DFT results

Q: What does HSE06 on r²SCAN geometries give for an H atom (neighbours Ga at 1.61 Å (which has 3 O); nearest O at 2.77 and 2.77 Å) at an O vacancy holding one H (charge 0; as H on metal; the missing O was bonded to 2 In and 1 Ga; nearest metals Ga at 1.9 Å, In at 2.3 Å, In at 2.4 Å, In at 2.9 Å and Ga at 3.2 Å) in low-density a-InGaZnO4 (ρ = 5.24 g/cm³) (remark: a learned potential made the glass; this form is never the stable one in HSE06)?
A: The net s spin on the atom (in its PAW sphere) is 0.008 electrons.

Q: What does HSE06 on r²SCAN geometries give for an O atom (neighbours Ga at 1.82 Å (which has 4 O), Ga at 1.85 Å (3 O), In at 2.35 Å (5 O); 3.48 Å from the defect) at an O vacancy with one H 3.1 Å away (charge 0; as a hydroxyl; the missing O was bonded to 1 In and 2 Ga; the metals nearest to the vacant site are Ga at 1.5 Å, Ga at 1.5 Å, Ga at 3.0 Å, In at 3.0 Å and In at 3.4 Å) in In-Ga-O in the amorphous phase (In:Ga at. ratio 1:5) (remark: a learned potential made the glass; this form is never the stable one in HSE06)?
A: The net s spin on the atom (in its PAW sphere) is 0.006 electrons and the net p spin on the atom (in its PAW sphere) is 0.054 electrons.